Calculated properties

Compound & Symmetry & Case & Functional & LDA decomposition energy (compound minus competing-phase mixture) [meV/atom] \\
\hline
Mg4PtCu & I422 & compare: mixture & LDA against the same mixture relaxed again & 18 \\
Hf2ZrC2 & R-3m & compare: mixture & LDA against the same mixture relaxed again & 49 \\